DFT results

crystal & system & method & remark & oxygen-17 quadrupolar coupling C_Q [MHz] \\
\hline
amorphous oxide with a metal composition of In:Ga:Zn = 5:1:6 & O atom (bonded to 4 In at 2.08 to 2.32 Å), defect-free, melt-quenched sample 6 & r2SCAN with semicore states & such values missed their lab check; a learned potential made the glass & 1.87 \\
amorphous oxide with a metal composition of In:Ga:Zn = 3:1:1 & O atom (bonded to 2 In, 1 Ga and 1 Zn; 2.71 Å from the defect) at an O vacancy holding one H (charge -1; as H on metal; the missing O was bonded to 2 In and 1 Ga; nearest metals In at 2.0 Å, Ga at 2.2 Å, In at 2.3 Å, In at 3.4 Å and Ga at 3.6 Å) & LAK on r2SCAN geometries & such values missed their lab check; a learned potential made the glass; metals trap two of the electrons, and in HSE06 such forms are almost never as stable as charge +1 & 4.19 \\